Calculated properties

Compound; Symmetry; System; Functional; Remark; Result; measured
RbK2SnSb3; Cm; -; PBEsol; -; formation enthalpy -0.37 eV/atom; -
MgY2Ag; Fm-3m; Pt substituting for Ag, 1 in 8; r2SCAN; -; substitutional energy -1.95 eV; -
ZrPt2Se5Te; Cm; sheet, 3-layer stack; optB88-vdW; doubtful; valence band maximum below the vacuum level 4.95 eV; -
Heusler HfPd2Sn; Fm-3m; (110) surface, 9.2 Å film; HSE06; -; density of states within about 0.2 eV of the Fermi energy 0.401 states/eV per atom; -
Zr6RhSb2; P31m; neutral Rh self-interstitial, 27 atoms per supercell, pure elements as reference; r2SCAN; -; formation energy 1.42 eV; -
Mg2AgInSe4; Cm; -; r2SCAN; -; formation enthalpy -0.98 eV/atom; -
Ag; Fm-3m; (311) surface, 7.3 Å film; PBEsol; -; γ_surf 1.17 J/m^2; Ag (Fm-3m): mean surface energy 1.14 J/m²
Ag3Cu4; I4/mmm; (100) surface, 7.1 Å film; HSE12s; -; work function 4.01 eV; -
Te (001); Pm-3m; thickness t = 9.7 Å; r²SCAN+SOC; doubtful; density of states within about 0.2 eV of the Fermi energy 0.609 states/eV per atom; -
PdAu; C2/m; neutral Pd vacancy, 36-atom cell; HSEsol; -; density of states within about 0.4 eV of the Fermi energy 0.469 states/eV per atom; -
Y4Co3Ga; Pmm2; -; PBEsol; -; "density of states within about 0.4 eV of the Fermi energy 1.026 states/eV per atom; spin polarization near the Fermi level -15.23 %; maximum spin magnetic moment on a single atom 0.715 μ_B"; -
RuPdGa2 (110); P4/mmm; thickness t = 8.6 Å; PBEsol; -; γ_surf 1.51 J/m^2; -
MnCoPtGa; -; (110) film, ≈8 Å thick, Co → Fe substitution at the outermost Co sites; PBEsol+DMFT; -; "largest lasting magnetic moment of any d shell in the paramagnetic regime 3.864 μ_B; instantaneous d-shell moment (maximum over sites) 3.967 μ_B"; -
TaWS2Se2; -; sheet; LDA; doubtful; work function 5.95 eV; -
MgAl2Se4; I-42m; P-for-Se substitution, 1 in every 20 substituted; PBEsol; -; "total spin magnetic moment of the cell 1 μ_B; maximum spin magnetic moment on a single atom 0.381 μ_B"; -
Y3Zn2Ga; P4/mmm; neutral O in an interstitial position, 24 atoms per supercell, pure elements as reference; LDA; doubtful: it includes the strain energy of another functional's geometry; formation energy -5.03 eV; -
TiSiO4; P63mc; -; mTASK; -; CBM effective mass 3.00 m_e; -
HfSnS3Se (110); Imm2; thickness t = 10.4 Å; PBEsol; -; electron affinity (EA) 5.13 eV; -
Hf2TiRh3 (110); P4/mmm; thickness t = 8.7 Å; optB88-vdW; -; work function 4.33 eV; -
Ag3TaSe2Te2; Cmm2; neutral Ta vacancy defect, 32-site supercell; mTASK; doubtful: the moment doesn't fit the electron count, so bands are partly filled on this k-mesh; "total spin magnetic moment of the cell 1.535 μ_B; maximum spin magnetic moment on a single atom 0.312 μ_B"; -
GdInO3; P63cm; N substituting for O (site 4 of 4), 1 in 18; r2SCAN; -; "total spin magnetic moment of the cell 43 μ_B; maximum spin magnetic moment on a single atom 6.938 μ_B"; -
MoAl; -; (100) film, ≈8 Å thick, Al → Ti substitution at the outermost Al sites; vdW-DF-cx; -; density of states within about 0.2 eV of the Fermi energy 0.854 states/eV per atom; -
NiAs-type BaO; P63/mmc; -; SevenNet-l3i5 (machine-learned potential); -; atomic volume 21.5 Å3/atom; -
AgCuFe2O4; P-6m2; neutral O vacancy defect (3-fold site), 32-site supercell; r2SCAN; -; maximum change in position of a host atom 0.253 angstrom; -
Li2MnTeO6; C2; neutral Li vacancy (6-fold site), 30-atom cell, from the pure elements; r2SCAN; -; formation energy 4.46 eV; -
Hf2In4Ga (100); P4/mbm; thickness t = 5.0 Å; PBEsol; -; work function 4.25 eV; -
Mg2CdZn2Se5 (100); Imm2; thickness t = 4.1 Å; HSE06; -; calculated band gap E_g 3.50 eV; -
ordered ZrI2.5Cl0.5; Amm2; Te-for-I substitution (site 2 of 3), doped with 20% tellurium; LDA; doubtful; "total spin magnetic moment of the cell 0.427 μ_B; maximum spin magnetic moment on a single atom 0.099 μ_B"; -
Ti3GaC (101); P4/mbm; thickness t = 11.8 Å; r2SCAN; -; "mean nearest-neighbour distance 2.174 angstrom; film thickness t from the outermost nuclear positions 11.29 angstrom; shortest interatomic distance 1.878 angstrom"; -
Ni3AgSn2Bi; Cm; -; r²SCAN+rVV10; -; density of states within about 0.2 eV of the Fermi energy 0.512 states/eV per atom; -
NiPdTi2; Pm; -; PBEsol; -; atomic volume 14.1 Å3/atom; -
Sc4Rh3Cu; P4/mmm; neutral Cu on the Sc site (14-fold site), 32-site supercell; r2SCAN; -; density of states within about 0.4 eV of the Fermi energy 0.463 states/eV per atom; -